Simulation summary

Within r2SCAN+rVV10, trigonal sodium thallium osmium bromide (NaTlOsBr6) (space group P-31c) is found to have a mean Bader charge (Na) of 0.87 e, a mean Bader charge (Tl) of 0.73 e, a mean Bader charge (Os) of 1.14 e and a mean Bader charge (Br) of -0.46 e.

The 197Au Mössbauer spectrum of orthorhombic La-Pd-Au compound La2Pd2Au (space group Cmmm) was studied in DFT-r2SCAN, where its quadrupole splitting (Au) equals -3.13 mm/s, its field gradient Vzz (Au) equals -29.5 ×10²¹ V/m² and its field gradient's asymmetry (Au) equals 0.08.

Within DFT-r2SCAN, the 197Au Mössbauer spectrum of hexagonal Ba-Au-In compound BaAuIn (space group P-6m2) is found to have a quadrupole splitting (Au) of 3.86 mm/s, a field gradient Vzz (Au) of 36.4 ×10²¹ V/m² and a field gradient's asymmetry (Au) of 0.00.

rhombohedral strontium iridium oxide (SrIrO3) (space group R-3c) was studied in DFT-r2SCAN, where its sizes of spin moments (with spin-orbit coupling, Ir) equals 0.27 μB.

rhombohedral Ni-Cu-Au-Zn compound Ni2CuAuZn4 (space group R-3m) was studied in DFT-r2SCAN, where its field gradient Vzz (Au) equals -0.56 ×10²¹ V/m².

orthorhombic Ti-Mn-Cu compound Ti4Mn3Cu (space group Pmmm) was studied in DFT-r2SCAN, where its Curie temperature equals 1240 K, its mean field temperature equals 1560 K, its Curie Weiss temperature equals 1560 K and its magnon bandwidth equals 488 meV.

A nearest-neighbor B_{C}–Al_{Si} pair in 4H-SiC (space group P63mc) was studied in DFT-HSE06, where its transition level above valence band (+4/0) equals 0.08 eV, its transition level below conduction band (+4/0) equals 3.06 eV, its transition level above valence band (0/-1) equals 0.94 eV, its transition level below conduction band (0/-1) equals 2.20 eV, its transition level above valence band (-1/-2) equals 1.90 eV and its transition level below conduction band (-1/-2) equals 1.24 eV.

Within r2SCAN with HSE06 band edges, Mo/Cd2SeTe (001) (remark: this method failed a lab check: a barrier's change between two contacts on one III–V crystal; this method failed a lab check: a barrier's change between two nitrides or other such compounds on Si or Ge) is found to have an electron barrier of 0.11 eV and a hole barrier of 0.98 eV.

Within r2SCAN with HSE06 band edges, a Ti_{i} center in orthorhombic titanium tin oxide (Ti3Sn7O20) (space group Cmmm) (in the growth that favours it most) (remark: further charges may be stable) is found to have a formation energy with Fermi level in mid gap of -0.12 eV.

Within r2SCAN + SOC, tetragonal calcium manganese oxide (Ca2MnO4) (space group I4/mmm) is found to have an orbital moments (spins along c, Mn) of -0.016 μB and an orbital moments (spins along [1 −1 0], Mn) of -0.013 μB.

Within r2SCAN with HSE06 band edges, a Mn_{i} center in orthorhombic zirconium oxide (ZrO2) (space group Pca21) is found to have a transition level above valence band (+3/+2) of 2.61 eV, a transition level below conduction band (+3/+2) of 2.88 eV, a transition level above valence band (+2/+1) of 3.35 eV, a transition level below conduction band (+2/+1) of 2.14 eV, a transition level above valence band (+1/0) of 4.07 eV and a transition level below conduction band (+1/0) of 1.43 eV.

Within DFT-r2SCAN, orthorhombic CuInO5P (space group Pnma) (at 300 K) is found to have a lattice thermal conductivity in 100 nm grains of 3.1 W/(m K) and a heat capacity weighted anharmonic linewidth percent of frequency of 2.1.

Within DFT-r2SCAN, monoclinic silver nickel rhodium oxide (Ag2NiRhO4) (space group P2/m) is found to have a Curie Weiss temperature of -30 K, a spin wave stiffness of 792 meV Å² and an exchange stiffness of 3.2 pJ/m.

rhombohedral potassium yttrium telluride (KYTe2) (space group R-3m) was studied in r2SCAN + SOC, where its undoped carriers of each sign (600 K) equals 1.4e+14 per cm³.

A Fe_{Ta} center in monoclinic strontium gallium tantalum oxide (SrGaTaO5) (space group C2/c) was studied in r2SCAN with HSE06 band edges, where its classical barrier to nonradiative capture (electron capture at charge -1) equals 0.56 eV.

orthorhombic Sr4SbNTe (space group Cmcm) was studied in r2SCAN + SOC (remark: The undoped crystal's own electrons and holes change the coefficient by 10 μV/K or more up to 10¹⁹ per cm³ at 900 K, and the second set's often at heavier doping and lower temperature too. Those values hang on the gap, and on giving electrons and holes the same relaxation time. r2SCAN usually makes a gap too narrow. HSE06 gives these bands a gap of 1.09 eV), where its undoped Seebeck coefficient (300 K) equals -313 μV/K.

Electrons in Ba3AlSb3 (space group Cmce) was studied in HSE06 + SOC, where its Seebeck coefficient at 300 K (doping 1e+21 per cm³) equals -36 μV/K.

The 197Au Mössbauer spectrum of orthorhombic yttrium gold silicide (Y2Au2Si3) (space group Cmcm) was studied in DFT-r2SCAN, where its quadrupole splitting (Au) equals -1.10 mm/s, its field gradient Vzz (Au) equals -10.3 ×10²¹ V/m² and its field gradient's asymmetry (Au) equals 0.11.

Within r2SCAN with HSE06 band edges, a W_{Ta} center in monoclinic calcium tantalum oxide (Ca2Ta2O7) (space group C2/m) (remark: further charges may be stable) is found to have a zero phonon line (hole capture at charge 0) of 4.29 eV.

Within r2SCAN + SOC, Ni8Rh2Ge (space group C2/m) is found to have an orbital moments (spins along b, Rh) of 0.047 μB and an orbital moments (spins along [1 0 −0.21], Rh) of 0.054 μB.

CaLa7Mn8O24 (space group P4/mmm) was studied in r2SCAN+U, where its volume equals 12 Å³/atom.

Within r2SCAN + SOC, rhombohedral chromium tin telluride (Cr4SnTe8) (space group R-3m) is found to have an orbital moments (spins along a, Sn) of 0.007 μB.

Within DFT-r2SCAN, orthorhombic SnSbO4 (space group Cmmm) (at 300 K) is found to have a frequency below which heat is carried in 100 nm grains (50%) of 109 cm-1 and a frequency below which heat is carried in 100 nm grains (90%) of 350 cm-1.

Within DFT-r2SCAN, rhombohedral MgCN2 (space group R-3m) (at 600 K) is found to have a lattice thermal conductivity of 13 W/(m K), an isotopically pure lattice thermal conductivity of 13 W/(m K), a lattice thermal conductivity in 100 nm grains of 11 W/(m K), a lattice thermal diffusivity of 4.1 mm²/s and a heat capacity weighted anharmonic linewidth percent of frequency of 4.7.

InAs/InP0.6875Sb0.3125 on GaSb(001) was studied in HSE06 + SOC, where its electron barrier from the first layer into the second equals 0.431 eV and its calculated second layer's gap equals 0.573 eV.

MnCr2O4 (space group Fd-3m) was studied in DFT-r2SCAN, where its Curie Weiss temperature equals -243 K. Experiment gives it a Curie-Weiss temperature of -270 K (spinel).

Electrons in orthorhombic strontium tin telluride (SrSn4Te5) (space group Immm) was studied in r2SCAN + SOC (remark: The undoped crystal's own electrons and holes change the coefficient by 10 μV/K or more up to 10¹⁸ per cm³ at 600 K and up to 10¹⁹ at 900 K, and the second set's often at heavier doping and lower temperature too. Those values hang on the gap, and on giving electrons and holes the same relaxation time. r2SCAN usually makes a gap too narrow. HSE06 gives these bands a gap of 0.48 eV), where its highest power factor over relaxation time (with a coefficient of at least 100 microvolt per K, 300 K) equals 15 ×10¹⁰ W/(m K² s) and its highest power factor over relaxation time (with a coefficient of at least 100 microvolt per K, 600 K) equals 61 ×10¹⁰ W/(m K² s).

Within DFT-r2SCAN, monoclinic La2C3N6 (space group C2/m) (at 300 K) is found to have a frequency below which heat is carried in 100 nm grains (50%) of 72 cm-1 and a frequency below which heat is carried in 100 nm grains (90%) of 166 cm-1.

Within DFT-r2SCAN, triclinic palladium gold fluoride (PdAuF5) (space group P-1) is found to have an energy above hull of 27 meV/atom.

a cubic PtP2 (100)/tetragonal Pb2ZrTiO6 (110) [perovskite (100)] stack was studied in r2SCAN+rVV10 with HSE06 band edges (remark: this method missed its lab check), where its conduction offset (film less substrate) equals 0.58 eV.

The 193Ir Mössbauer spectrum of orthorhombic yttrium iridium germanide (Y3Ir2Ge2) (space group Pbcm) was studied in DFT-r2SCAN, where its quadrupole splitting (Ir) equals 4.51 mm/s, its field gradient Vzz (Ir) equals 29.1 ×10²¹ V/m² and its field gradient's asymmetry (Ir) equals 0.18.

tetragonal Y-Zr-Bi compound YZrBi (space group P4/nmm) was studied in DFT-r2SCAN, where its Curie temperature equals 53 K and its Curie Weiss temperature equals 77 K.